Within PET-MAD-S 1.6 (machine-learned potential), tetragonal ordered Cs0.5K0.5Cl (No. 123) is found to have an energy of mixing from KCl and CsCl in the Fm-3m structure of 49.23 meV/atom.